[SCAN+rVV10] tetragonal In2 La5 N2 Sc1 (space group I4/mmm): DOS near EF (about ±0.2 eV) = 0.499 states/eV per atom
[WC] orthorhombic Hf2 N2 S1 (space group Immm): formation energy from the elements = -2.03 eV/atom
[MACE-MPA-0 (machine-learned potential)] orthorhombic Au1 Ca1 La1 Pd1 (space group Amm2): formation energy from the elements = -0.82 eV/atom
[PET-OMAD-S+D3(BJ) (machine-learned potential)] monoclinic Br2 Se2 Ti1 (space group C2/m): incompressibility = 33 GPa
[DFT-LDA] FeMo3Al2 (space group P3m1) (remark: not the ground state): calculated bandgap energy = 0.00 eV
[r2SCAN meta-GGA] monoclinic ordered AgAlS0.5Se1.5 (space group C2): volume per atom = 23.7 Å³/atom
[PET-OMAD-S (machine-learned potential)] wurtzite BeTe: volume per atom = 22.1 Å³/atom
[PET-OMat-S (machine-learned potential)] orthorhombic ordered Hf0.5Ti0.5Ge2 (space group Amm2): incompressibility = 105 GPa
[LDA+SOC] L12 Ni3Ge (space group Pm-3m), -1.5% biaxial strain in the (111) plane: calculated bandgap energy = 0.00 eV
[DFT-LDA] orthorhombic Ge3 La2 Pt1 (space group Imm2), constrained to the La2PtSi3 lattice: DOS near EF (about ±0.2 eV) = 0.463 states/eV per atom
[r2SCAN+SOC] hexagonal Hf1 O1 S1 Ti1 (space group P6_3mc): volume per atom = 13.1 Å³/atom
[PET-OMat-S (machine-learned potential)] D03 Fe3Ga: lowest ω_opt(Γ) (< 0 if imaginary) = 198.3 cm^-1
[DFT (PBEsol)] cubic Co4 Fe3 Mn1 (space group Im-3m): νH = 0.275, polycrystalline longitudinal sound velocity = 6.554 km s⁻¹, vt (polycrystal) = 3.651 km s⁻¹, Debye temperature (elastic) = 542.8 K
[PET-OMat-S (machine-learned potential)] Al4GaAs5 (space group Imm2): VRH shear modulus G = 40.03 GPa, Young's modulus (Voigt–Reuss–Hill average) = 99.69 GPa, νH = 0.245, HV (empirical estimate) = 6.044 GPa, polycrystalline longitudinal sound velocity = 5.525 km s⁻¹, vt (polycrystal) = 3.209 km s⁻¹
[HSE06 hybrid DFT] trigonal Al3 As6 Ga2 In1 (space group P3m1), +4.5% (0001) biaxial strain: lattice parameter along the a axis = 4.239 Å, lattice parameter c = 19.71 Å, mass density = 4.248 g/cm^3, mean nearest-neighbour distance = 2.496 Å, shortest Ga nearest-neighbour distance = 2.483 Å, maximum distance from Ga to its first-shell neighbors = 2.564 Å
[r2SCAN meta-GGA] tetragonal Ag1 Mo1 Ru1 (space group I4mm): volume per atom = 15.8 Å³/atom